Simulation summary

* tetragonal Ta₄Rh₅ (100) surface (I4/mmm), d_slab = 4.2 Å: HSE06 (remark: doubtful) work function 4.4 eV
* tetragonal VFe₂Pt₃ (110) surface (P4/mmm), d_slab = 7.6 Å: PBEsol (remark: doubtful) work function 4.9 eV